[HSE06 ΔSCF on r2SCAN+rVV10 geometries] amorphous Al2O3 with 7.2 F atoms/nm², surface Al atom (bonded to F and 4 O, and to N of the adsorbate; 1.7 Å below the adsorbate-free surface's top heavy atom) beside intact adsorbed SiMe2(NMe2)2, coverage 0.90 per nm² (remark: its lab check passed, but had no case like this; one small patch, and a learned potential made the glass; the surface is metastable, as it has a lower form; its calibration, in a metal, may not carry over): BE(Al 2p3/2) relative to E_vac of the surface prior to adsorption (single-line experimental calibration) = 81.78 eV
[PBEsol ΔSCF on r2SCAN+rVV10 geometries] AlN(10-10), with one OH on each top Al and one H on each top N, Al atom (bonded to 3 Cl, and to O of the surface) of intact adsorbed AlCl3, coverage 1.08 per nm² (remark: its lab check passed, but had no case like this; the surface is metastable, as it has a lower form; its calibration, in a metal, may not carry over; a bond of the surface opens): BE(Al 2p3/2) relative to E_vac of the surface prior to adsorption (single-line experimental calibration) = 78.76 eV
[PBEsol ΔSCF on r2SCAN+rVV10 geometries] pristine Al(111), surface Al atom (bonded to 7 Al, and to O of the adsorbate; 0.3 Å above the adsorbate-free surface's top heavy atom) beside intact adsorbed RuO4, coverage 0.91 per nm² (remark: its lab check passed, but had no case like this; at best metastable, as a reacted form is lower): binding energy of the Al 2p3/2 photoemission line (zero at the Fermi level, calibrated using one measured line) = 72.77 eV, Al 2p3/2 chemical shift referenced to the substrate's own Al 2p3/2 line = 0.13 eV